r2SCAN gives triclinic Al2 Be1 Se1 Te3 (P1) (-1.5% uniaxial strain along [100]) a mean atomic volume of 27 Å³ per atom.

PBEsol predicts that triclinic Ag1 Cl6 Ti1 (P1̄) has a highest spin magnetic moment among all atomic sites of 0.289 μ_B.

r2SCAN predicts that rhombohedral Al1 Sb1 Te1 Zn1 (R3m) (+1% uniaxial strain along [1-100]) has a lowest zone-centre optic mode frequency (negative when imaginary) of 48.18 cm-1, a ⟨ε_∞⟩ of 9.080 and a long-wavelength refractive index n_∞ averaged over polarisation directions of 3.013.

r²SCAN+rVV10 predicts that Sn2GeSiO6 (R3) has a formation energy from the elements of -2.0 eV per atom.

PBEsol predicts that triclinic B1 Ba1 O3 (P1) (remark: without LO-TO splitting) has a highest Γ-point phonon frequency of 1403 cm-1.

PET-MAD-S 1.6 (machine-learned potential) gives tetragonal Lu2 O6 W1 (I4̄2m) a bulk modulus K of 138 GPa.

HSE06 gives tetragonal Al1 Ca3 N3 (P4/mmm) (+1% uniaxial strain along [001]) a calculated E_g of 0.0 eV.

PBEsol predicts that orthorhombic Ag1 Au1 Cu1 Nb1 Te4 (P222) has an aggregate shear-wave velocity V_S of 1.551 km/s and a Debye temperature from elastic constants of 168.1 K.

PET-MAD-S 1.6 (machine-learned potential) gives CdGeAs2 (C2) a highest phonon frequency at q = 0 for the cell used in the calculation of 270.6 cm-1.

HSE06 gives Cu2SiS3 (Cmc21) (-3% biaxial strain in the (001) plane) (remark: without LO-TO splitting) a highest Γ-point phonon frequency of 596 cm-1.

r2SCAN gives tetragonal Ba1 H1 O2 V1 (P4/mmm) a mean atomic volume of 12 Å³ per atom.

rVV10 gives PdSiS4 (C2/m) (remark: without LO-TO splitting) a highest Γ-point phonon frequency of 418 cm-1.